DFT results

Within r²SCAN, Hf2 Mo1 Nb2 Ta1 (Imma) is found to have a N(E) within ~0.4 eV of E_F of 1.226 states/eV per atom and a HfTaNb–HfMoNb mixing energy (P4/nmm endmembers as reference) of 17.94 meV/atom.